Calculated properties

trigonal TaHf2Se3Te3 (space group No. 156), neutral missing Se atom (VSe) (site 2 of 3), 36-atom simulation cell
functional: DFT (LDA)
D(E) averaged from about 0.4 eV below to about 0.4 eV above E_F: 0.493 states/eV per atom

monoclinic Al2InN3 (space group No. 9), (010) surface plane, film thickness 4.9 Å
functional: DFT-PBEsol
EA: 4.09 eV

orthorhombic LiCsI2 (space group No. 71), (001) surface plane, film thickness 8.6 Å
functional: hybrid DFT (HSE06)
EA: 1.91 eV

hexagonal gadolinium indate, Pb at the In position (PbIn), 1 of 6 replaced
functional: M06-SX
remark: doubtful: the run may have ended in a false, metastable or unconverged electronic or spin state
calculated width of the largest electronic gap close to E_F: 1.664 eV
calculated E_LUMO − E_HOMO: 0.000 eV
total magnetic moment per cell: 41.5 μ_B